Calculated properties

Sn₂GeS₂Se₄ [C2/m]
functional: RS-DDH
calculated largest energy gap near the Fermi level: 1.009 eV
calculated highest occupied to lowest unoccupied eigenvalue gap: 1.009 eV